Calculated properties

At the HSE06 (relaxed in HSE06) level, a single N-for-O substitution in an amorphous InGaZnO4 model obtained by cooling at 270 K ps⁻¹ (at an O site originally bonded to Zn at 2.00 Å, Zn at 2.00 Å, In at 2.09 Å, Ga at 2.26 Å) (remark: a learned potential made the glass; not checked against measurements, and a related check on crystals missed; the RPA puts such levels lower in energy; one site in one model; includes a lasting rearrangement of the glass) shows a transition level ε(1+/1−) measured down from the CBM of 0.45 eV.